Computed values

gas-phase dissociation EtC≡CEt → CH3CHCCCH2CH3 + H, parent molecule: 3-hexyne; PBE0-D3(BJ)//ωB97X-D3(BJ) (remark: not checked against measurements); bond dissociation energy at 0 K: 3.48 eV
iPrOH adsorbed on Si0.5Ge0.5(100), with OH on each dimer's Si and H on its Ge, on alternate sides of the row, coverage 0.82 per nm², intact; r2SCAN+rVV10 (remark: one random arrangement of the alloy); shortest H···O hydrogen-bond distance (surface O-H donor): 1.71 Å
CH3NC(CH2)N surface species on a NiSi2(111) slab with silicon termination; r2SCAN+rVV10//rev-vdW-DF2 (remark: the same calculation in rev-vdW-DF2 missed its lab check); E_form (ref. CH4(g), NH3(g), H2(g)): 3.67 eV
amorphous Si2N2O surface with 1.7 NH2/nm², 3.4 OH/nm² and 3.4 NH/nm², etch step (*NH)2(*O)Si(OH) + H2O(g) → (*NH)(*O)Si(OH)2 + *NH2 (H2O breaking the Si-N back bond), at the Si that starts bonded to O at 1.62, O at 1.66, N at 1.70 and N at 1.73 Å, whose 1.73 Å bond breaks, 1.18 nm² cell; r2SCAN+rVV10 (remark: not checked against measurements; its edge-sharing tetrahedra may be unusually reactive; one patch of a glass that a learned potential made; one site of one small amorphous model; the surface is metastable, as it has a lower form); E(product) − E(separated reactants): -0.96 eV
HfO2 in Pca21, B on O's site, on the 4a site with 3 Hf + 1 O neighbours at a mean 2.21 Å, in the growth that favours it most, with chemical potentials relative to the elements of -1.57 eV for B and -5.64 eV for O; r2SCAN with HSE06 band edges (remark: not checked against measurements); E_f(q = +4, EF = E_VBM): -9.00 eV; E_f(q = +3, EF = E_VBM): -6.08 eV; E_f(q = +2, EF = E_VBM): -2.46 eV; E_f(q = +1, EF = E_VBM): 1.41 eV; E_f(q = 0, EF = E_VBM): 5.34 eV; E_f(q = -1, EF = E_VBM): 9.53 eV
Ta vacancy in amorphous Ta2N, mean over sites; r2SCAN (remark: not checked against measurements; a learned potential made the glass; sites were chosen for an easy hop of the host's atom); vacancy-mediated migration barrier of an adjacent Ta atom into the empty site: 0.67 eV
Co in P63/mmc, Mg_Co at the prismatic ⟨a⟩ edge dislocation, Burgers vector 1/3⟨11-20⟩, line along [0001], glide plane (1-100), one defect per 8.2 Å of line; RPBE (remark: the same calculation in r2SCAN missed its lab check in other metals); defect–dislocation binding energy, positive for attraction: 1.26 eV
the reaction MoHF4* → MoF4* + H* on Mo(110); optB88-vdW//rev-vdW-DF2 (remark: this method puts whole depositions too far uphill); reaction energy E_rxn, non-interacting separate adsorbates: -0.55 eV
Cu(111)–Rh(111) junction of two fcc metals, the lowest in energy of 3 small samples, listed from the bottom up, matched at 13:12 surface cells, strained by up to 1.1%, each crystal's close-packed rows turned from the last one's by 16°, with about 25% of the atoms exchanged at random between the two interfacial planes; PBEsol + Landauer transport (remark: the same calculation in r2SCAN missed its lab check on sharp joins of pure metals; the mixing is imposed, and needn't be stable); ASR (area-specific resistance): 0.648 fΩ m²; mean electron reflection probability for incidence from the lower Cu: 31.9 %; 1 − T̄ for electrons incident from the upper Rh (T̄ = mean transmission probability): 66.1 %; G/A (Landauer): 0.7566 ×10¹⁵ S/m²
OH-covered Cu2O(100) (5.6 bridging OH per nm²), a model for native Cu oxide, reaction [C4H9S]* + MoCl5 → Cl* + [C4H9S]MoCl4 at a full inhibitor layer of butanethiol (bound by BuSH + OH* → C4H9S* + H2O; 5.6 per nm²), 1.43 nm² cell, gas at 10 Pa; transition-state theory on HSE06-D3(BJ)//r2SCAN+rVV10 (remark: not checked against measurements; a higher saddle may lie on the way; a surface atom is drawn up, over an unknown barrier; from a constrained structure, not a true saddle; includes a rearrangement of the surface; its electronic state is in doubt; other bonds change too; the top may be a constrained point on the way into the layer; with estimated vibrations); log10 kr (reverse reaction, kr in s⁻¹) at 400 °C: 5.1
non-crystalline In–Ga–Zn oxide with [In]:[Ga]:[Zn] = 3:1:1, Zn atom (bonded to 4 O at 1.94 to 2.11 Å), defect-free, quenched sample 4; r2SCAN (remark: such values missed their lab check; a learned potential made the glass); C_Q(⁶⁷Zn): 21.0 MHz; quadrupole asymmetry parameter η: 0.56
amorphous InGaZnO4, In atom (bonded to 5 O and 1 H; to 6 O without the defect; 2.35 Å from the defect) at an O vacancy holding one H (charge -1; as H on metal; the missing O was bonded to 3 In and 1 Ga; nearest metals Ga at 1.5 Å, Zn at 1.9 Å, Ga at 2.2 Å, Zn at 3.2 Å and Ga at 3.3 Å); r2SCAN (remark: such values missed their lab check, which had only other elements; a learned potential made the glass; metals trap two of the electrons, and in HSE06 such forms are almost never as stable as charge +1); ¹¹⁵In NQCC (C_Q): -183 MHz; quadrupole asymmetry parameter η: 0.70
SiH4 adsorbed on hydroxylated anatase TiO2(001), with 4.7 terminal OH per nm², coverage 0.78 per nm², intact; RPBE-D3//r2SCAN+rVV10 (remark: not checked against measurements; the real surface's reconstruction is left out); adsorption energy, defined as E(adsorbate/surface) − E(surface) − E(free adsorbate): -0.32 eV
gas-phase dissociative electron attachment e⁻ + Hf(tBu)Cl3 → Hf(tBu)Cl2⁻ + Cl; r2SCAN-D4//ωB97X-D3(BJ) (remark: not checked against measurements); thermodynamic threshold (T = 0 K): 4.69 eV
the reaction cyclo[C(CH3)(SiI3)CHCHCHCH]* → cyclo[C(CH3)(SiI2)CHCHCHCH]* + I* on Si-terminated PtSi(011) (axes b < a < c); harmonic transition-state theory on r2SCAN+rVV10//rev-vdW-DF2 (remark: the same calculation in rev-vdW-DF2 missed its lab check on barriers); log10 of the forward rate constant in s⁻¹ at 200 °C: 6.8; log10 of the forward rate constant in s⁻¹ at 300 °C: 8.0; log10 of the forward rate constant in s⁻¹ at 400 °C: 8.8; common logarithm of the rate constant of the back reaction in s⁻¹ per site, at 300 °C and unit coverages: -8.5; log10 of the reactive sticking coefficient at 300 °C: 0.0
otherwise H-covered Si(001)-(2×1) with SB steps (nonrebonded), reaction SiHCl3(g) → SiHCl2* + Cl* (dissociative adsorption) at two neighbouring atoms of a step's edge (bare Si and bare Si), 4.73 nm² cell; transition-state theory on r2SCAN+rVV10 (remark: this method missed its lab check on barriers; a higher saddle may lie on the way; a spin crossing wasn't calculated); log10 k_ads→TS (k in s⁻¹) at 800 °C: 8.8; log10 k_ads→TS (k in s⁻¹) at 1000 °C: 9.3
gas-phase reaction Se(iBu)Cl → SeCl + iBu; a collision-limit estimate on ωB97M-V//PBE0-D3(BJ) (remark: not checked against measurements); upper bound on log10(k∞/s⁻¹) at 200 °C: -9.6; upper bound on log10(k∞/s⁻¹) at 300 °C: -4.6; upper bound on log10(k∞/s⁻¹) at 400 °C: -1.1
dissociation of adsorbed CH3CH2CH2CH2 into adsorbed CH3CH2CHCH2 and H on Ir(111); r2SCAN+rVV10//rev-vdW-DF2 (remark: the same calculation in rev-vdW-DF2 missed its lab check); forward activation barrier from the adsorbed reactant: 0.39 eV
F in place of one Sc atom 0.2 Å below the Al/Sc-terminated Al3Sc(111) surface, F relaxes off the site; rev-vdW-DF2; F z-coordinate relative to the top atoms of the clean slab (positive towards vacuum): 0.90 Å; displacement Δr of F from its nominal lattice site: 2.22 Å; shortest F–Al distance: 1.89 Å; QTAIM charge of F: -0.98 e; largest shift in a host atom's position: 0.18 Å
two-atom system of uncharged Se and I in free space, lowest electronic state found, classical scattering by the repulsive part of the potential, Se striking I at rest, by laboratory energy; scalar-relativistic r2SCAN (remark: not checked against measurements); nuclear stopping cross section at 162 eV: 398 eV Å²; nuclear stopping cross section at 487 eV: 739 eV Å²; nuclear stopping cross section at 1622 eV: 1360 eV Å²; nuclear stopping cross section at 4867 eV: 2120 eV Å²
the reaction Cu(P(CH3)3)(Cp)* + O* → Cu(cyclo[CCHCHCHCH])(P(CH3)3)* + OH* on Cu(111); r2SCAN+rVV10//rev-vdW-DF2 (remark: this method puts whole depositions too far uphill); reaction energy E_rxn, non-interacting separate adsorbates: -1.26 eV
reaction [Fe(C3H2O4)(H2O)4]⁺(aq) ⇌ [Fe(C3H2O4)(OH)(H2O)3](aq) + H⁺(aq), ligand, in any protonation state: malonate; PBE0-D3(BJ)/SMD//B3LYP-D4 with 12 explicit outer waters (remark: the same calculation in ωB97M-V/SMD missed its lab check; the method's mean absolute error on like measurements is 2.2 log units); acid dissociation exponent at 25 °C: 4.0
scandium and tantalum co-doped HfO2, monoclinic P21/c polymorph, 12.5% and 12.5% of cation sites respectively, stress-free, one quasi-random Hf24Sc4Ta4O64 cell; r2SCAN+rVV10; monoclinic angle: 99.3 degrees; unit-cell volume per cation site: 33.80 Å³
C in Fd-3m, H interstitial defect, in its lowest form at each charge; DD-r2SCAN; relaxation volume at charge -1, Fermi level at the top of the valence band: 5.4 Å³; trace of the relaxation volume tensor for q = -1, EF at the CBM: 4.5 Å³; formation energy shift per percent of tensile biaxial (001) strain, q = -1, at EF = EV: -281 meV/%; lowest slope of formation energy vs. tensile strain among defect orientations, uniaxial stress along [110], charge -1, Fermi level at the valence band maximum: -275 meV/%; max ∂E_form/∂ε for [110] uniaxial stress, tension positive, maximum taken over orientations, charge state q = -1, εF = VBM: -3 meV/%
the gas-phase ligand exchange MoF6 + SiH2I2 → MoF5I + SiH2FI; r2SCAN-D4//ωB97X-D3(BJ) (remark: not checked against measurements); singlet TS enthalpy relative to isolated reactants (T = 298 K): 89.3 kJ/mol
amorphous SiO2 between Mo(110) electrodes with 1.8 more O per nm², O atom (bonded to 2 Si at 1.62 to 1.72 Å and 1 Mo at 2.42 Å; 2.3 Å into the amorphous SiO2 from the electrode's outer plane) in a stack; PBEsol ΔSCF on r2SCAN geometries (remark: atoms' shifts narrowly missed their lab check; one small model of the interface; the stack has a lower, rebuilt form; the shift's zero is unsure by a few tenths of an eV); EB − ⟨EB⟩ for O 1s (average taken in amorphous SiO2, 3–5.5 Å from the metal): -0.03 eV; initial-state O 1s binding-energy shift, referenced to the average in the a-SiO2 at 3–5.5 Å from the metal: 0.83 eV; final-state part of the O 1s CLS (vs. a-SiO2 mean, 3–5.5 Å from the metal): -0.86 eV
bare α-Al2O3(0001), surface Al atom (bonded to 3 O, and to F of the adsorbate; 0.4 Å above the adsorbate-free surface's top heavy atom) beside intact adsorbed BF3, coverage 0.73 per nm²; r2SCAN+rVV10 (remark: partly dissociated, with a bond stretched by over 18%); smallest bonded Al–O distance: 1.69 Å; max. Al-O bond distance: 1.83 Å; surface–adsorbate Al–F bond length: 1.76 Å
reactant complex of the gas-phase protolysis Ir(MeCp)(cod) + HCl → Ir(cod)Cl + MeCpH, singlet; MeCpH: 1-methylcyclopentadiene, cod: 1,5-cyclooctadiene; r2SCAN-D4//ωB97X-D3(BJ) (remark: not checked against measurements); 298 K enthalpy referenced to the isolated reactants: -34.3 kJ/mol
HF-induced Si–Si bond breaking in the water-solvated silicon model cluster SiH3-SiH3, 3 further explicit waters, etchant at 1 mol/L, an alternative to the lowest path found, direct path with no adduct; PBE0-D3(BJ)/SMD//B3LYP-D4 (remark: this method missed its lab check); effective activation Gibbs energy at 25 °C (maximum rise above the lowest preceding minimum, reactants included): 113.4 kJ/mol
3C-SiC in F-43m, Na on C's site, charge +3, Na relaxed off the site, no free-carrier scattering, 1e20 defects/cm³, 300 K, relaxation-time approximation; PBEsol (partly with r2SCAN force constants) + T-matrix and Boltzmann transport (remark: the same calculation in r2SCAN missed its lab check on dopants that give free carriers; the defect's scattering is probably a little low; from a small supercell, whose images affect the defect strongly; rough, as a distortion around the defect is nearly unstable); frequency below which phonons contribute 50% of κL: 5.0 THz; Λph at 50% cumulative κph: 190 nm
AlH3F* + RuF4* → RuHF4* + AlH2F* on Ru(0001); rev-vdW-DF2 (remark: this method puts whole depositions too far uphill); reaction energy E_rxn, non-interacting separate adsorbates: 0.37 eV
periclase (MgO), substitutional As impurity at the Mg site, charge +3, no free-carrier scattering, 1e20 defects/cm³; r2SCAN + T-matrix and Boltzmann transport (remark: this method missed its lab check on dopants that give free carriers; the defect's scattering is probably a little low); κL reduction at 300 K: 26 %; added lattice thermal resistivity Δ(1/κL) at 300 K: 6.5 m K/kW